Calculated properties

Task: estimate the r²SCAN+rVV10 shifted to the HSE06 gap result for C3H5N3S (P2_1/c).
Answer: long-wavelength refractive index 1.76, electronic dielectric constant 3.11, real refractive index (589 nm) 1.81, long-wavelength Δn 0.268, 589 nm birefringence 0.286 and νd 25

Task: estimate the r²SCAN+rVV10 shifted to the HSE06 gap result for chalcopyrite CdSiSb2.
Answer: long-wavelength refractive index 3.69, electronic dielectric constant 13.6, real refractive index (589 nm) 4.71, long-wavelength Δn 0.026, 589 nm birefringence 0.820 and direct absorption edge (α = 1 μm⁻¹) 1.17 eV

Task: estimate the r²SCAN shifted to the HSE06 gap result for KCa4(BO3)3 (Ama2).
Answer: long-wavelength refractive index 1.71, electronic dielectric constant 2.91, real refractive index (589 nm) 1.72, long-wavelength Δn 0.032, 589 nm birefringence 0.033 and νd 63

Q: What does r²SCAN+rVV10 shifted to the HSE06 gap give for C14H16 (P-1)?
A: The long-wavelength refractive index is 1.70, the electronic dielectric constant is 2.91, the real refractive index (589 nm) is 1.73, the long-wavelength Δn is 0.131, the 589 nm birefringence is 0.150 and the νd is 42.

Task: estimate the r²SCAN shifted to the HSE06 gap result for Ba2P2O7 (P1).
Answer: long-wavelength refractive index 1.67, electronic dielectric constant 2.77, real refractive index (589 nm) 1.68, long-wavelength Δn 0.038, 589 nm birefringence 0.040 and νd 71

Task: estimate the r²SCAN+rVV10 shifted to the HSE06 gap result for CsK4I5 (Immm).
Answer: long-wavelength refractive index 1.72, electronic dielectric constant 2.95, real refractive index (589 nm) 1.76, long-wavelength Δn 0.003, 589 nm birefringence 0.003 and νd 27

Task: estimate the r²SCAN+rVV10 shifted to the HSE06 gap result for Rb3Ce2AcTe6 (C2/m).
Answer: long-wavelength refractive index 2.20, electronic dielectric constant 4.82, real refractive index (589 nm) 2.30, long-wavelength Δn 0.107, 589 nm birefringence 0.138 and direct absorption edge (α = 1 μm⁻¹) 3.66 eV

Q: What does r²SCAN+U shifted to the HSE06 gap give for GdCrTeO6 (P-31c)?
A: The long-wavelength refractive index is 1.95, the electronic dielectric constant is 3.82, the real refractive index (589 nm) is 1.99, the long-wavelength Δn is 0.074, the 589 nm birefringence is 0.081 and the νd is 39.

Task: estimate the r²SCAN+rVV10 shifted to the HSE06 gap result for CdInPuCl6 (P-31c).
Answer: long-wavelength refractive index 1.79, electronic dielectric constant 3.21, real refractive index (589 nm) 1.83, long-wavelength Δn 0.023, 589 nm birefringence 0.024 and νd 30

Task: estimate the r²SCAN shifted to the HSE06 gap result for SnWO4 (Pnna).
Answer: long-wavelength refractive index 2.50, electronic dielectric constant 6.24, real refractive index (589 nm) 2.76, long-wavelength Δn 0.221, 589 nm birefringence 0.345 and direct absorption edge (α = 1 μm⁻¹) 2.24 eV

Task: estimate the r²SCAN+U+rVV10 shifted to the HSE06 gap result for Fe2OsBr8 (C2/m).
Answer: long-wavelength refractive index 2.29, electronic dielectric constant 5.27, real refractive index (589 nm) 2.63, long-wavelength Δn 0.407, 589 nm birefringence 0.553 and direct absorption edge (α = 1 μm⁻¹) 1.49 eV

Task: estimate the r²SCAN shifted to the HSE06 gap result for Ba2Cd(BO3)2 (C2/m).
Answer: long-wavelength refractive index 1.80, electronic dielectric constant 3.24, real refractive index (589 nm) 1.82, long-wavelength Δn 0.062, 589 nm birefringence 0.064 and νd 54